Simulation summary

Na2NiP2O7 (P-1) by r2SCAN meta-GGA -> enthalpy of formation -2.2 eV per atom
KAg3Se2 (C2/m) by r2SCAN meta-GGA -> enthalpy of formation -0.5 eV per atom
VReCl6 (Fm-3m) by r2SCAN+rVV10 -> enthalpy of formation -1.0 eV per atom
U3NiRu2Al3 (P-62m) by r2SCAN meta-GGA -> enthalpy of formation -0.5 eV per atom